Computed values

Crystal; Case; Functional; Remark; Excess specific resistance relative to the clean boundary [fΩ m²]; Area-specific resistance [fΩ m²]; Average reflection probability R [%]; Conductance per area from the Landauer formula [×10¹⁵ S/m²]
O at the Σ = 5 (310)[001] symmetric tilt grain boundary in bcc W; interstitially segregated, 3.15 solute atoms per square nanometre; PBEsol + spin-orbit coupling + Landauer transport; "the same calculation in r2SCAN missed its lab check on pure metals' clean boundaries; the solute changed the boundary's structure; may not be converged"; 0.37; 1.61; 56.5; 0.3507